DFT results

We ran RPBE on r2SCAN geometries on Hf on Nb's site in Nb2N [P-31m] (rich limits set by the pure elements or spontaneous vacancies, ignoring other compounds) (remark: not checked against measurements) and found that its solution energy (Nb-rich, Hf from bulk Hf) is -0.52 eV and its solution energy (N-rich, Hf from bulk Hf) is -1.73 eV.
When one N2 molecule in vitreous MgSiO<sub>3</sub> (guest in the most stable position of one cell, its centre 2.36 Å from the nearest atom of the empty glass, nearest guest–host pair N–Mg at 2.30 Å) is calculated with r2SCAN on r2SCAN+rVV10 geometries (remark: not checked against measurements; a learned potential made the glass), the solution energy (from the free gas, negative if bound) is 0.70 eV.
When an indium atom occupying an aluminum lattice site (In<sub>Al</sub>) in AlCTa<sub>2</sub> [P6<sub>3</sub>/mmc, hexagonal] is calculated with DFT-r2SCAN (remark: not checked against measurements), the solution energy (against bulk In and bulk Al) is 0.72 eV.
When Ga on Mo's site in MoC [P-6m2] is calculated with RPBE on r2SCAN geometries (remark: not checked against measurements), the solution energy (against bulk Ga and bulk Mo) is 4.11 eV.
When a cadmium atom occupying a silicon lattice site (Cd<sub>Si</sub>) in rhodium monosilicide (RhSi) [Pnma, orthorhombic] is calculated with PBEsol on r2SCAN geometries (remark: not checked against measurements), the solution energy (against bulk Cd and bulk Si) is 2.79 eV.
We ran optB86b-vdW on r2SCAN geometries on interstitial Pd in W2N [I41/amd] (remark: not checked against measurements; the host's order may not be its lowest; a lower, disordered structure isn't counted) and found that its solution energy (against bulk Pd) is 5.14 eV.
When S at a vacancy trap on the N sublattice of zirconium(III) nitride (ZrN) [Fm-3m, cubic] (S coordinated by 6 Zr, vacancy formation energy included, S referenced to S<sub>2</sub> gas and removed N to elemental N) is calculated with PBEsol on rescaled r2SCAN geometries (remark: not checked against measurements), the solution energy (without zero-point energy) is 1.79 eV and the solution energy (with zero-point energy from r2SCAN) is 1.85 eV.
When a potassium atom occupying a niobium lattice site (K<sub>Nb</sub>) in niobium(III) nitride (NbN) [P-6m2, hexagonal] (element-rich limits at μ<sub>i</sub> = μ<sub>i</sub>(pure element) or where a vacancy formation energy reaches zero, other compounds neglected) is calculated with RPBE on r2SCAN geometries (remark: not checked against measurements; a structure wasn't relaxed in its final electronic state), the solution energy (Nb-rich, K from bulk K) is 6.67 eV and the solution energy (N-rich, K from bulk K) is 4.76 eV.
We ran HSE06 on r2SCAN geometries on interstitially incorporated Co in amorphous Y<sub>2</sub>O<sub>3</sub> (q = +3, midgap Fermi level, mean over the most stable site in each supercell) (remark: not checked against measurements; a learned potential made the glass; the glass settled further in some cells) and found that its solution energy (against a free Co atom) is -2.41 eV.
When W on Ni's site in Ni3Si [Pm-3m] is calculated with optB86b-vdW on r2SCAN geometries (remark: not checked against measurements), the solution energy (against bulk W and bulk Ni) is 1.76 eV.
When Fe on W's site in WN [Pm-3m] is calculated with DFT-r2SCAN (remark: not checked against measurements), the solution energy (against bulk Fe and bulk W) is 1.72 eV.
We ran DFT-r2SCAN on an extra Pd atom in amorphous W4N (relaxed from the largest voids, mean over sites) (remark: not checked against measurements; a learned potential made the glass; an estimate, as the glass settled further at some sites) and found that its solution energy (against bulk Pd) is 0.86 eV.
We ran DD-PBE0 on r2SCAN geometries on an extra Cr atom in amorphous Si3N4 (charge +1, Fermi level at mid-gap, mean over cells' lowest sites) (remark: not checked against measurements; a learned potential made the glass; the guest binds to a flaw of the glass in some cells; the glass settled further in some cells) and found that its solution energy (against a free Cr atom) is -2.19 eV.
We ran RPBE on r2SCAN geometries on an iron atom occupying a nitrogen lattice site (Fe<sub>N</sub>) in hafnium(III) nitride (HfN) [Fm-3m, cubic] (remark: not checked against measurements) and found that its solution energy (against bulk Fe and N2) is 5.32 eV.
When interstitial Cr in TiTaN2 [I41/amd] (an ordered alloy) is calculated with DFT-r2SCAN (remark: not checked against measurements), the solution energy (against bulk Cr) is 6.14 eV.
When a vanadium atom occupying a cobalt lattice site in cobalt disilicide (CoSi<sub>2</sub>) [Fm-3m, cubic] is calculated with DFT-r2SCAN (remark: not checked against measurements), the solution energy (against bulk V and bulk Co) is 2.14 eV.